Task: estimate the LAK on r²SCAN geometries result for an O atom (bonded to 3 In and 1 Zn; 3.20 Å from the defect) at an O vacancy holding two H (charge 0; as two H on metals; the missing O was bonded to 1 In, 1 Ga and 1 Zn; nearest metals Zn at 2.6 Å, In at 2.6 Å, Ga at 2.7 Å, Zn at 2.9 Å and Zn at 3.2 Å) in reduced-density amorphous InGaZnO₄ (ρ = 5.53 g cm⁻³) (remark: such values missed their lab check; a learned potential made the glass).
Answer: nuclear quadrupole coupling constant C_Q of ¹⁷O 1.93 MHz